{"formula": "orthorhombic LaBO3", "xc": "DFT-PBEsol", "crystal density [g cm⁻³]": 5.42, "experiment": "LaBO3 (high-temperature monoclinic, P21/m): density = 5.06 g/cm³ (directly measured density)"}
{"formula": "CaPt2O4", "sg": "P4_2/mmc, no. 131", "xc": "DFT (r2SCAN)", "crystal density [g cm⁻³]": 8.89, "decomposition energy (negative if stable) [meV per atom]": 118, "cohesive energy E_c [eV per atom]": 4.87, "DOS at the Fermi level [per eV per atom]": 0.65}